Simulation summary

1. CaAl2Si2 (P63/mmc, no. 194): r²SCAN formation energy -0.3 eV atom⁻¹
2. AcCm3(PO4)4 (Cm): r²SCAN formation energy -3.2 eV atom⁻¹
3. K2FeSe2 (Ibam, no. 72): r2SCAN+rVV10 formation energy -1.0 eV atom⁻¹
4. Sc6Sn2Ge (P-62m, no. 189): r²SCAN formation energy -0.7 eV atom⁻¹
5. Nb6PdGa (Pm-3, no. 200): r²SCAN formation energy -0.2 eV atom⁻¹
6. Mg2IrIn (P63/mmc, no. 194): r²SCAN formation energy -0.4 eV atom⁻¹
7. Zr6In5Sn (Immm, no. 71): r²SCAN formation energy -0.4 eV atom⁻¹
8. Heusler Rh2CuSn (Fm-3m): r²SCAN formation energy -0.4 eV atom⁻¹
9. CdAlIO6 (P-31c, no. 163): r²SCAN formation energy -1.4 eV atom⁻¹
10. Ta4Cr3Mn (P4/mmm, no. 123): r²SCAN formation energy 0.0 eV atom⁻¹
11. TiMnGa2 (P4/mmm, no. 123): r²SCAN formation energy -0.4 eV atom⁻¹
12. Na2Ra2UO2S4 (P-1): r²SCAN formation energy -2.3 eV atom⁻¹
13. K2AgNpO6 (I4/mmm, no. 139): r²SCAN (remark: Its Ag is formally divalent, but has no moment here. Opposed spins weren't tried, and may lie lower and have a far wider gap, so this state and its values may be false) formation energy -1.9 eV atom⁻¹
14. Ba2CuSn3 (Fmmm): r²SCAN formation energy -0.6 eV atom⁻¹
15. PrPtAl (Pnma, no. 62): r²SCAN formation energy -1.1 eV atom⁻¹
16. SrGe2VO7 (C2, no. 5): r2SCAN+U formation energy -2.3 eV atom⁻¹